Simulation summary

CaScSb2 (R-3m) / r2SCAN+rVV10 / elastic stiffness constant C11 74.1 GPa / elastic stiffness constant C12 32.3 GPa / elastic stiffness constant C13 48.8 GPa / elastic stiffness constant C33 66.9 GPa / elastic stiffness constant C44 37.2 GPa / elastic stiffness constant C14 21.4 GPa
Ni4Ti3P4 (Pm, #6) / DFT-r2SCAN / elastic stiffness constant C46 0.3 GPa